Calculated properties

- 2H-LiNbSe2: vdW-DF-cx formation enthalpy -1.1 eV per atom
- cubic Ba2BiCrO6 [Fm-3m, cubic]: r2SCAN+rVV10 formation enthalpy -2.3 eV per atom
- Cr3Si-type V3As: PBE formation enthalpy -0.5 eV per atom
- RbWSbO6 [Ima2]: r²SCAN magnetic moment 0.0 μ_B/atom
- Sr3Yb2F10 [I4/mmm]: r²SCAN formation enthalpy -4.1 eV per atom
- Al3PSe3 [Pmm2]: r²SCAN magnetic moment 0.0 μ_B/atom
- orthorhombic LiHSe [Ama2, orthorhombic]: PBE formation enthalpy -0.6 eV per atom
- LiInF4 [I41/a]: r²SCAN formation enthalpy -3.0 eV per atom